Calculated properties

pair of bare Co(0001) and, as its reference, amorphous SiO$_{2}$ with 4.1 OH/nm², initial uptake of isopropoxodimethylaluminium with no inhibitor, p$_{precursor}$ = 10 Pa
functional: transition-state theory on optB88-vdW//r2SCAN+rVV10 (no better than guessing on published processes)
remark: r2SCAN+rVV10 missed its lab check on sticking probabilities; first steps on ideal surfaces, not a film's selectivity; one patch of a glass that a learned potential made; the reference surface relaxed to a lower form; the slab has a lower form; this approach missed its lab check on selectivity; uptake on SiO2 may be too high
log10[uptake rate on Co(0001) / uptake rate on SiO$_{2}$] at 150 °C: 0.0
log10[uptake rate on Co(0001) / uptake rate on SiO$_{2}$] at 250 °C: 0.0
log10[uptake rate on Co(0001) / uptake rate on SiO$_{2}$] at 350 °C: 0.0